{"formula": "MgTiN2", "sg": "R-3m", "xc": "r²SCAN", "hole conductivity effective mass (directional harmonic mean) [m_e]": 0.405, "Hill shear modulus [GPa]": 170.0, "polycrystalline Young's modulus (Hill) [GPa]": 404.5, "elastic modulus C11 [GPa]": 499.8, "elastic modulus C12 [GPa]": 107.0}
{"formula": "tetragonal SnSrO3", "case": "+3% (001) biaxial strain", "xc": "r²SCAN+D3(BJ)", "E(ε) − E(0) [meV atom⁻¹]": 20.46, "direction-averaged in-plane stress σ_ip (positive for tension) [GPa]": 8.201}